DFT results

enargite-type Cu₃PS₄ was studied in r2SCAN meta-GGA (remark: signs depend on the cell's orientation), where its piezoelectric stress coefficient e15 equals -0.01 C m⁻², its piezoelectric stress coefficient e24 equals 0.05 C m⁻², its piezoelectric stress coefficient e31 equals 0.10 C m⁻², its piezoelectric stress coefficient e32 equals 0.11 C m⁻² and its piezoelectric stress coefficient e33 equals -0.23 C m⁻².
Sr₃Li₄Sb₄ (No. 71) was studied in r2SCAN with spin–orbit coupling (remark: The undoped crystal's own electrons and holes change the coefficient by 10 μV/K or more up to 10²⁰ per cm³ at 300 K, up to 10²¹ at 600 K and up to 10²¹ at 900 K, and the second set's often at heavier doping and lower temperature too. Those values, of which some even have their sign reversed, hang on the overlap, and on giving electrons and holes the same relaxation time. r2SCAN can close a real gap. HSE06 gives these bands no gap), where its intrinsic S_aa(300 K) equals 34 μV/K, its intrinsic S_aa(600 K) equals 63 μV/K, its intrinsic S_aa(900 K) equals 80 μV/K, its undoped b-axis Seebeck coefficient at room temperature equals -25 μV/K, its undoped b-axis Seebeck coefficient at 600 K equals -44 μV/K and its undoped b-axis Seebeck coefficient at 900 K equals -58 μV/K.
ZnSiSb2 (I-42d) was studied in r2SCAN+rVV10 and r2SCAN, where its C11 equals 92.5 GPa, its C12 equals 42.8 GPa, its C13 equals 44.2 GPa, its C33 equals 91.0 GPa, its C44 equals 45.5 GPa and its C66 equals 44.5 GPa.
WMgF₆ (No. 148) was studied in r2SCAN+U, where its square root of the c-axis mean-square displacement (MSD) of Mg at 298 K equals 0.094 Å, its √⟨u_⊥c²⟩ of Mg at 298 K equals 0.109 Å, its square root of the c-axis mean-square displacement (MSD) of W at 298 K equals 0.083 Å, its √⟨u_⊥c²⟩ of W at 298 K equals 0.096 Å, its square root of the c-axis mean-square displacement (MSD) of F at 298 K equals 0.136 Å and its √⟨u_⊥c²⟩ of F at 298 K equals 0.134 Å.